a bilayer of α-In2Se3 (fourfold side up) on α-In2Se3 (fourfold side down) midway between AbBcA BaCcB and AbBcA CbAaC stacking, under a vertical pressure of 0.5 GPa, sites lettered from the bottom, anions in capitals by optB86b-vdW (remark: not checked against measurements; a layer's own planes slip at some shifts, so it may keep its form only by symmetry; sensitive to the choice of valence shells) -> energy (enthalpy) relative to AbBcA BaCcB stacking 30.17 meV per unit cell, interlayer distance between facing atomic planes 2.972 Å
RuF adsorbed on Ru(0001) precovered with 23.6 B per nm², 1.02 nm² cell by RPBE//rev-vdW-DF2 (remark: the same calculation in rev-vdW-DF2 missed its lab check on clean surfaces; the layer has a lower arrangement that the search missed; the search may have missed a lower arrangement of the layer) -> energy of formation from Ru(s), HF(g) and H<sub>2</sub>(g) -0.68 eV, E<sub>ads</sub> − E<sub>ads</sub>(clean surface), positive if weaker -0.95 eV
Ru(0001) substrate with a pseudomorphic Al coating by r2SCAN+rVV10 -> biaxial coherency strain relative to the film's own unstrained face-centered cubic (111) plane (positive in tension) -4.4 %
glassy AlN, reaction Al-N + H2O → Al-OH + H-N of one molecule with one Al-N bond, lowest value found among bonds of this type by r2SCAN on r2SCAN+rVV10 geometries (remark: the same calculation in r2SCAN+rVV10 missed its lab check on reaction energies; a learned potential made the glass; the search is unsure in glasses with a metal; the attacked bond doesn't fully break) -> E(product) − E(empty glass) − E(free molecule) -2.12 eV
hydroxylated monoclinic ZrO<sub>2</sub>(-111) facet bearing 4.5 bridging OH groups per square nanometer, bis(cyclopentadienyl)dihydridomolybdenum adsorbed, slab cell with a surface area of 1.33 nm² by ωB97M-V//r2SCAN+rVV10 (remark: not checked against measurements; includes a rearrangement of the surface) -> energy of molecular adsorption, with negative values meaning bound -1.12 eV
methylated a-SiO<sub>2</sub> slab modeling SiOCH, bearing 2.8 Si-CH<sub>3</sub> groups and 1.4 OH groups per nm², reaction O-H* + Ru(EtCp)(NC4H4) → O-Ru(EtCp)* + pyrrole (Ru(EtCp)(NC4H4) = (ethylcyclopentadienyl)(pyrrolyl)ruthenium) at a full inhibitor layer of bis(dimethylamino)dimethylsilane (bound by SiMe2(NMe2)2 + H* → SiC4H12N* + C2H7N; 0.7 per nm²), slab cell with a surface area of 1.45 nm² by r2SCAN+rVV10 (remark: not checked against measurements; one patch of a glass that a learned potential made; the slab may have a lower form) -> reaction energy from the separated reactants to the adsorbed products 0.52 eV, overall energy change of reaction from isolated reactants to isolated products 1.34 eV
bare W(110) surface, ordered monolayer of the alkyne C20H38 (R-C≡CH → RCC* + ½ H2, R = octadecyl), areal density 3.54 nm⁻², 1-molecule supercell by optB88-vdW on rev-vdW-DF2 geometries (remark: this kind of calculation missed its lab check; such changes were mostly too negative; noisy by about 0.05 eV) -> work function change upon coating -1.04 eV
clean Mo(110) surface, reaction Ru(tmm)(CO)3 → C7H5O3Ru* + H* (by C-H scission; Ru(tmm)(CO)3 = tricarbonyl(trimethylenemethane)ruthenium) at a full inhibitor layer of ethanol (bound by EtOH → C2H5O* + ½ H2; 5.9 per nm²), lateral cell area 1.54 nm², under 10 Pa of gas by transition-state theory on r2SCAN+rVV10 (remark: not checked against measurements; an unconfirmed saddle; the inhibitors move aside, over an unknown barrier; with estimated vibrations) -> Arrhenius activation energy at 250 °C, relative to the adsorbed state 0.18 eV, log10(ν / s⁻¹) of the reaction out of the adsorbed state at 250 °C 10.6, log10 of the forward rate constant from the adsorbed state (s⁻¹) at 250 °C 8.9, log10 of the reverse rate constant in s⁻¹ at 250 °C 5.8, log10 of the reaction probability per impingement at T = 250 °C -5.0
Si<sub>0.5</sub>Ge<sub>0.5</sub>(100)-2×1 capped with one H per dimer atom, etch step H(g) → H (on its neighbour Ge), with the surface's Ge-Ge parted (the first reaction of H• near the Si-Ge back bond of (*Ge)(*Si)SiH2; once the site has reacted with 1 H2), at a site where one Ge atom starts bonded to Si at 2.39, Ge at 2.43, Ge at 2.44, Ge at 2.45 Å, 1.22 nm² cell by HSE06-D3(BJ)//r2SCAN+rVV10 (remark: not checked against measurements; one random arrangement of the alloy) -> reaction energy from the separated reactants to the product -0.79 eV
SiH<sub>2</sub>Cl on the Ni/Si-terminated (111) facet of NiSi after preadsorption of 1.9 Cp rings per nm², lateral cell area: 1.54 nm² by rev-vdW-DF2 (remark: this method missed its lab check on clean surfaces; the clean surface's cell may differ in width) -> E<sub>ads</sub> − E<sub>ads</sub>(clean surface), positive if weaker -0.07 eV
amorphous phase of In-Ga-Zn-O with 2:1:2 cation stoichiometry, O atom (bonded to 2 In and 2 Zn; 3.47 Å from the defect) at an O vacancy (charge 0; the missing O was bonded to 2 In and 2 Zn; nearest metals Zn at 1.8 Å, In at 1.9 Å, Zn at 2.2 Å, In at 2.5 Å and In at 2.9 Å) by r2SCAN (remark: such values missed their lab check; a learned potential made the glass; it may ionize in a larger cell; the sign means little, as η is near 1) -> ¹⁷O C_Q 2.86 MHz, asymmetry parameter η of the electric field gradient tensor 0.95
amorphous In-Ga-Zn oxide (In:Ga:Zn = 5:1:6), O atom (bonded to 1 Ga and 3 Zn; 2.48 Å from the defect) at an O vacancy (charge +2; the missing O was bonded to 2 In and 1 Ga; nearest metals In at 2.2 Å, Ga at 2.5 Å, Zn at 3.2 Å, Zn at 3.3 Å and In at 3.3 Å) by r2SCAN (remark: not checked against measurements; a learned potential made the glass; includes a lasting rearrangement of the glass; without the cell's charged background, about 0.2 eV higher per unit of positive charge; with the core hole its sign may differ) -> ΔE<sub>B</sub>(O 1s, initial state) with respect to the pristine-film O average 0.12 eV, initial-state contribution to the O 1s binding energy shift, referenced to the same atom with no defect present -0.16 eV